Formula & Functional & Hirshfeld charge at the Ru center of the product [e] \\
\hline
the gas-phase oxidative addition Ru(C2H5)Cp(CO) + PH3 → RuH(C2H5)(PH2)Cp(CO) & ωB97X-D3(BJ) & 0.33 \\